Calculated properties

[DFT-r2SCAN] a-InGaZnO4 cooled at a rate of 270 × 10¹² K/s, Ga atom (bonded to 5 O; 3.61 Å from the defect) at an O vacancy holding two H (charge 0; as two H on metals; the missing O was bonded to 3 Zn; nearest metals Zn at 1.6 Å, Zn at 2.1 Å, Zn at 2.3 Å, Zn at 3.1 Å and In at 3.7 Å) (remark: such values missed their lab check; a learned potential made the glass): nuclear quadrupole coupling constant C_Q of ⁷¹Ga = 14.8 MHz, EFG tensor asymmetry = 0.71
[DFT-r2SCAN] amorphous Ga2O3, Ga atom (neighbours O at 1.85, 1.89, 1.91 and 2.28 Å; H at 1.59 Å; nearest metal Ga at 2.91 Å; 1.59 Å from the defect) at an O vacancy holding one H (charge +1; as H on metal; the missing O was bonded to 3 Ga; nearest metals Ga at 1.8 Å, Ga at 2.0 Å, Ga at 2.3 Å, Ga at 3.1 Å and Ga at 3.2 Å) (remark: such values missed their lab check; a learned potential made the glass): nuclear quadrupole coupling constant C_Q of ⁷¹Ga = -19.6 MHz, EFG tensor asymmetry = 0.19